Calculated properties

formula & symmetry & theory & result \\
\hline
Sr$_3$Ni$_2$Ge$_3$ & Cmcm, no. 63 & r2SCAN & Im ε$_{inter}$ at ħω = 3 eV 8.1; Im ε$_{inter}$ at ħω = 5 eV 6.6 \\
CaYCuSe$_3$ & P2$_1$/m, no. 11 & r2SCAN & G-modulus 24.9 GPa; modulus of elasticity 64.6 GPa; Poisson's ratio ν 0.30; mass density 4.95 g cm⁻³; bulk modulus (K) 52.9 GPa; universal anisotropy 1.6 \\
Ca$_2$GaNbO$_6$ & P2$_1$/c, no. 14 & r2SCAN & CBM effective mass 3.10 m₀ \\
BaZnAm$_2$O$_5$ & I4/mcm, no. 140 & r2SCAN & electron eff. mass (ab plane) 3.0 m₀; electron effective mass along c 7.0 m₀ \\